trigonal NiSn4 (P3_121)
functional: PBEsol
elastic constant C33: 119.4 GPa
elastic constant C44: 28.55 GPa
Poisson's ratio (Hill average): 0.339
longitudinal speed of sound in a polycrystal: 3.660 km/s
transverse speed of sound in a polycrystal: 1.807 km/s
elastic Debye temperature: 214.6 K

tetragonal NaMg4PAs2 (P4/mmm)
functional: r2SCAN
volume: 23.5 Å³/atom

rhombohedral CdZn6Se7 (R3m)
functional: HSE06
calculated band gap: 1.92 eV

Zn3ScInSe6 (R3)
functional: HSE06
volume: 26.1 Å³/atom

SrCuBi (P-6m2)
functional: HSE06
density of states within about 0.2 eV of the Fermi level: 0.119 states/eV per atom
shear modulus (Hill average): 27.15 GPa
Young's modulus (Hill average): 67.35 GPa
elastic constant C11: 102.3 GPa
elastic constant C12: 35.14 GPa
elastic constant C13: 12.81 GPa

potarite (PdHg) (P4/mmm), +1.5% shear strain between [100] and [001]
functional: r2SCAN
lowest optical phonon at the zone centre (negative if imaginary): 114.2 cm⁻¹

Mn2Ag2AsS6 (C2/m), spins alternating (100) planes
functional: PBEsol
net moment: 0.00 μB/atom

NiWP2 (P63/mmc)
functional: PET-OMat-S (machine-learned potential)
shear modulus (Hill average): 97.05 GPa
Young's modulus (Hill average): 242.8 GPa
elastic constant C11: 262.9 GPa
elastic constant C12: 70.49 GPa
elastic constant C13: 131.2 GPa
elastic constant C33: 289.1 GPa

tetragonal EuRuAs (P4/nmm)
functional: rVV10
density of states within about 0.2 eV of the Fermi level: 1.361 states/eV per atom
spin polarisation near the Fermi level: 43.39 %
shear modulus (Hill average): 42.37 GPa
Young's modulus (Hill average): 106.6 GPa
elastic constant C11: 147.4 GPa
elastic constant C12: 53.19 GPa

Sr2AuAsO6 (C2/m), +1.5% biaxial strain in the (010) plane, other dimensions held
functional: PBEsol
remark: doubtful: two programs disagree under PBEsol
energy relative to the unstrained cell: 4.625 meV/atom

orthorhombic Ti3MoAl2 (Cmmm), -3% isotropic strain within the (100) plane
functional: EAM (force field)
volume: 16.9 Å³/atom

trigonal Co2Al2Si (P-3m1)
functional: mBEEF
energy of formation: -0.52 eV/atom

Ne (Im-3m), at 2 GPa
functional: rVV10
remark: doubtful: two programs disagree under rVV10
volume: 14.5 Å³/atom

trigonal Sc2MnIr3 (P-3m1)
functional: rVV10+SOC
calculated band gap: 0.00 eV

tetragonal Sc2PdSb3 (P-4m2), -0.75% isotropic strain within the (001) plane
functional: r2SCAN
volume: 22.6 Å³/atom

VMo2TaSe8 (P3m1), +0.75% uniaxial strain along [11-20]
functional: HSE06
calculated band gap: 0.00 eV